Computed values

Crystal	Symmetry	Case	Theory	Remark	Result	observed
YSc$_3$C$_2$Se$_2$	No. 156	-	HSE06	doubtful: it includes the strain energy of another functional's geometry	enthalpy of formation -1.36 eV atom⁻¹	-
ordered Mg$_{0.5}$Zn$_{0.5}$Te	No. 115	uniaxial [001] strain of -2.4%	r2SCAN	-	strain energy 1.971 meV/atom; axial stress under uniaxial loading (tensile positive) -0.786 GPa	-
CsBaBr$_3$	No. 62	-	r2SCAN	-	direction-averaged hole mass m$_h$ (harmonic mean) 1.816 m_e	-
KAgZrF$_6$	No. 149	-	SCAN+rVV10	-	enthalpy of formation -3.20 eV atom⁻¹	-
ordered Cd$_{0.75}$Hg$_{0.25}$SbAs$_{0.75}$P$_{0.25}$	No. 160	-	HSE06	-	V/N 25.1 Å^3/atom	-
LuScTe$_2$BrCl	No. 25	-1.5% equibiaxial strain in (001)	PET-OMAD-S+D3(BJ) (machine-learned potential)	without LO-TO splitting	highest optical phonon frequency at Γ 288 cm⁻¹	-
Zr3S5Te	P3m1	-	rVV10	-	enthalpy of formation -1.55 eV atom⁻¹	-
Lu$_2$Mn$_3$NiGe$_4$	No. 21	-	HSE06	-	D(E) averaged from about 0.2 eV below to about 0.2 eV above E$_F$ 0.311 states/eV per atom; spin polarization near E$_F$ -39.24 %; largest on-site spin moment 4.131 μ_B	-
Mn3FeCo2Ni2	C222	-	r2SCAN	doubtful: it relaxed to a cell whose proportions differ from the given one's by over 8%	enthalpy of formation -0.06 eV atom⁻¹	-
ordered Sc$_{0.125}$Ga$_{0.375}$Al$_{0.5}$N	No. 156	-	PET-MAD-S 1.6 (machine-learned potential)	-	C44 68.28 GPa; polycrystalline Poisson's ratio ν (Hill average) 0.285; polycrystalline longitudinal sound velocity 8.504 km s⁻¹; v$_t$ (polycrystal) 4.662 km s⁻¹; Debye characteristic temperature from elastic data 690.4 K	-
Pd2RhAl	P4/mmm	-	PET-OMat-S (machine-learned potential)	-	V/N 14.5 Å^3/atom	-
BaMgAg	No. 187	-	LDA	-	D(E) averaged from about 0.2 eV below to about 0.2 eV above E$_F$ 0.661 states/eV per atom; mean carrier speed at the Fermi energy 5.240 10⁵ m/s	-
Ti$_2$WNi	No. 123	-	PBEsol	without LO-TO splitting	highest optical phonon frequency at Γ 306 cm⁻¹	-
Ga3PSb2	I-4m2	at 1 GPa	M06-SX	-	computed E$_g$ (direct) 0.996 eV	-
HfAg2	P4/nmm	at 5 GPa	PET-OMat-S (machine-learned potential)	without LO-TO splitting	highest optical phonon frequency at Γ 170 cm⁻¹	-
Mg5TiSn2	C222	-	r2SCAN	without LO-TO splitting	highest optical phonon frequency at Γ 268 cm⁻¹	-
WCdInF$_6$	No. 149	-	PBEsol	doubtful: two programs disagree under PBEsol	V/N 20.8 Å^3/atom	-
Ba3SnS4	Pmm2	at 8 GPa	HSE12s+SOC	-	V/N 26.0 Å^3/atom	-
ordered HgS$_{0.25}$Se$_{0.5}$Te$_{0.25}$	No. 115	-	HSE06	-	V/N 30.0 Å^3/atom	-
ScNb2Zn6	P6/mmm	-	LAK	-	D(E) averaged from about 0.2 eV below to about 0.2 eV above E$_F$ 0.555 states/eV per atom	-
Hf3NbPd2	P4mm	-	PET-OMat-S (machine-learned potential)	without LO-TO splitting	highest optical phonon frequency at Γ 195 cm⁻¹	-
Sr$_2$Mn$_2$OTe$_2$F$_2$	No. 139	ε = -1.5% along [110], all other strain components zero	PBEsol	-	largest on-site spin moment 3.715 μ_B; strain energy 1.398 meV/atom; axial stress under uniaxial loading (tensile positive) -1.671 GPa	-
Rh (rhodium)	No. 194	-1% equibiaxial strain in (0001)	r2SCAN	-	300 K lattice-scattering resistivity in the basal plane 7.537 uOhm cm; phonon-limited resistivity along the c axis at room temperature 6.786 uOhm cm; electron-phonon mass enhancement parameter λ 0.433; 300 K electron mean free path 6.135 nm	unstrained Rh (Fm-3m): electron–phonon coupling constant 0.27 (empirical, from tunnelling, Tc and specific heat); unstrained Rh (fcc, Fm-3m): resistivity 4.33 μΩ cm (273.15 K, ideal resistivity, impurity part subtracted), resistivity 4.3 μΩ cm (273 K)
ordered In$_{0.25}$Ga$_{0.25}$Al$_{0.5}$Sb$_{0.5}$As$_{0.5}$	No. 8	-	r2SCAN+D3(BJ)-ATM	-	effective mass of electrons 0.16 m_e	-
CuAu-ordered Al$_{0.5}$Ga$_{0.5}$N	-	-	PBEsol	-	computed E$_g$ (direct) 2.798 eV	-
ordered Mg$_2$Zn$_{0.5}$Hg$_{1.5}$La	No. 38	-	optB86b-vdW	-	D(E) averaged from about 0.4 eV below to about 0.4 eV above E$_F$ 0.728 states/eV per atom	-
ordered MgS$_{0.25}$Se$_{0.75}$	No. 221	uniaxial [110] strain of -0.8%	PBEsol	-	V/N 19.4 Å^3/atom	-
ZnMg3SeTe3	Pmm2	-	r2SCAN	-	V/N 30.6 Å^3/atom	-
Sr$_2$Ge (distrontium germanide)	No. 225	uniaxial [111] strain of -1%	MN12-SX	-	computed VBM–CBM gap 0.75 eV	-
Hf$_4$N	No. 221	-	HSE03	-	D(E) averaged from about 0.2 eV below to about 0.2 eV above E$_F$ 0.825 states/eV per atom	-
Cd4ZnSeTe4	I-4m2	-2.25% biaxial strain in the (001) plane	r2SCAN	-	computed VBM–CBM gap 1.05 eV	-
TiS$_2$ (titanium disulfide)	No. 186	+2.4% equibiaxial strain in (0001)	HSE12	-	computed E$_g$ (direct) 1.528 eV	-